DFT results

La₂NiBi₄ (space group #115) by DFT (r2SCAN) -> crystallographic density Dx 9.35 g/cm^3, energy relative to the most stable decomposition products 13 meV/atom, cohesion energy 3.83 eV atom⁻¹, density of states at the Fermi level 0.60 per eV per atom
ZrNb₂C (space group #65) by r²SCAN+rVV10 -> crystallographic density Dx 7.39 g/cm^3, energy relative to the most stable decomposition products 87 meV/atom, cohesion energy 7.25 eV atom⁻¹, density of states at the Fermi level 0.54 per eV per atom